| formula | case | functional | remark | result |
|---|---|---|---|---|
| amorphous InGaZnO4 with 6.9 OH groups/nm² | surface Ga atom (bonded to 4 O, and to N of the adsorbate; 0.9 Å below the adsorbate-free surface's top heavy atom) beside intact adsorbed SiH(NMe2)3, coverage 0.86 per nm² | HSE06 ΔSCF on r²SCAN+rVV10 geometries | its lab check passed, but had no case like this; one small patch, and a learned potential made the glass; the surface is metastable, as it has a lower form; its calibration, in a metal, may not carry over; at best metastable, as a reacted form is lower | core-level Ga 2p3/2 binding energy (from the vacuum level of the adsorbate-free surface, calibrated to one measured line) 1122.04 eV |
| atomic F adsorbed on α-cristobalite SiO2(101) with 4.9 Si-CH3 per nm² | coverage 0.61 per nm² | rev-vdW-DF2//r²SCAN+rVV10 | not checked against measurements; at best metastable, as a reacted form is lower in r2SCAN+rVV10; a bond of the surface opens | adsorption energy (negative if bound) -0.91 eV; adsorption energy (against half a free F2 molecule) 0.27 eV |